Computed values

According to HISS, B on Si's site near the interface of pseudomorphic Si0.75Ge0.25 on Si(001) (0.7 Å into the Si from interface 1) (remark: one site in one model; shallow levels aren't counted) has a charge state stable throughout the band gap of Si$_{0.75}$Ge$_{0.25}$ of -1 e. At the HISS level, a Si dangling bond (backed by two Si and one O) with As in place of the Si near the interface of SiO2 on Si0.75Ge0.25(001) strained to Si (distance from interface 2 into the Si$_{0.75}$Ge$_{0.25}$: 0.8 Å) (remark: one site in one model; shallow levels aren't counted) shows a charge state stable throughout the band gap of Si$_{0.75}$Ge$_{0.25}$ of 0.00 e. According to HSE06, an interstitial H defect in the near-interface region of a HfO$_{2}$/SiO$_{2}$/Si$_{0.75}$Ge$_{0.25}$(001) stack with the Si$_{0.75}$Ge$_{0.25}$ strained to match Si (d = 1.3 Å from interface 1 (upper Si$_{0.75}$Ge$_{0.25}$(001)/a-SiO$_{2}$ interface) into amorphous SiO$_{2}$, q = +1: 1 Si neighbours, q = -1: 1 Si neighbours) (remark: one site in one model; shallow levels aren't counted) has a charge state stable throughout the band gap of Si$_{0.75}$Ge$_{0.25}$ of -1 e.